[PBEsol] VPd7 in I4/mmm, +2% uniaxial strain along [110], other dimensions held: lowest ω_opt(Γ) (< 0 if imaginary) = 92.84 1/cm
[M05-2X] orthorhombic ordered Cs0.5Rb0.5S in Imm2, no. 44: calculated minimum direct band gap = 5.090 eV
[PBEsol] rhombohedral Na2LiRhCl6 in R3, no. 146: bulk elastic modulus = 16 GPa
[r2SCAN] InVO4 in I41/a: direction-averaged optical dielectric constant = 5.313, orientationally averaged refractive index in the long-wavelength limit = 2.305, signed birefringence (n_ε − n_ω) = -0.144
[PBEsol+SOC] trigonal K2CuIrH6 in P-3m1, no. 164, +0.5% biaxial strain in the (0001) plane: lowest ω_opt(Γ) (< 0 if imaginary) = -42.64 1/cm
[r2SCAN] cubic RbBaHgBi in F-43m, no. 216: conduction-band effective mass = 0.19 m_0
[r2SCAN] full-Heusler VRu2Si (remark: not the ground state): cell length a = 5.899 Å, density = 9.098 g/cc, mean distance to the closest neighbouring atom = 2.554 Å, smallest first-neighbour distance of vanadium = 2.554 Å, longest V bond length in the first coordination shell = 2.554 Å
[r²SCAN-L] CdRhNiPb in F-43m: formation energy per atom = 0.08 eV/atom
[PBEsol] RbKCaO2 in I4mm: formation energy per atom = -1.32 eV/atom
[r2SCAN] orthorhombic Cs2Cu2Cl2IBr in Amm2, no. 38 (remark: without LO-TO splitting): highest phonon wavenumber at q = 0 (without LO–TO splitting) = 242 1/cm
[HSE06] WMoRuNi in Pmm2: cell volume per atom = 13.7 Å³ per atom
[LDA] hexagonal MgCN2 (magnesium cyanamide) in P6_3/mmc, no. 194: calculated band gap = 3.44 eV
[BLYP] cubic Li2CuAs in F-43m, no. 216: cell volume per atom = 14.2 Å³ per atom
[HSE06] monoclinic Ag2Ga2S3Te in C2, no. 5, -3% biaxial strain in the (001) plane: longest Te bond length in the first coordination shell = 2.784 Å, strain along the (001) plane normal = 3.057 %
[HSE06] hexagonal Hf5In in P-62m, no. 189: mean density of states in a window of roughly ±0.2 eV centred on E_F = 0.518 states/eV per atom
[r2SCAN] triclinic AgPd3AuSn in P1, no. 1: mean density of states in a window of roughly ±0.4 eV centred on E_F = 0.351 states/eV per atom, highest zone-center phonon frequency of the computed cell = 177.0 1/cm